Simulation summary

According to r²SCAN+rVV10, a neutral Pb atom on Si's site in clean Si(001)-2×1, strained by −3.0% in its plane (2.22 nm² cell) has a mean distance from lead in the sixth atomic layer to its bonded host neighbours of 2.55 Å and a mean Pb–host bond length in the ninth atomic layer of 2.54 Å.